Mg-segregated Cu(111)/W(110) coincidence interface, solute coverage 1 atom per 1.11 nm², 10:8 coincidence cell, 5.3° rotation, W strained -0.3% and -2.3%; DFT-r2SCAN (remark: not checked against measurements; an idealized interface, with no sites tried inside the W; the conductor would break within itself first); ΔE_seg (free surface) for a solute moving from a bulk Cu substitutional site onto the Cu fracture surface, negative if bound -0.61 eV
diffusion of subsurface N toward the Rh(110) surface, 1.6 N atoms/nm², from the most stable subsurface site within 2.15 Å of the surface to the most stable surface site; RPBE on rescaled rev-vdW-DF2 geometries (remark: not checked against measurements; not the effective barrier, as the route passes a lower minimum that would trap the atom); saddle-point energy relative to the initial site, ZPE not included 0.03 eV
single N adatom on bare CoSi2(111), ending in a Si-Co-Si trilayer; r2SCAN+rVV10; adatom–Si bond length (shortest) at the most stable site 1.70 Å; adatom height at the lowest-energy site, relative to the outermost atom of the clean surface -0.15 Å; Bader charge at the most stable site -1.96 e; adatom local spin magnetic moment, magnitude, by Hirshfeld analysis at the energetically most favourable site 0.00 μB
supported Re_3 cluster on bare TiC(100), non-reacted adsorption configuration; r2SCAN+rVV10 (remark: this method missed its lab check); heaped or upright minus flat-lying energy difference 2.46 eV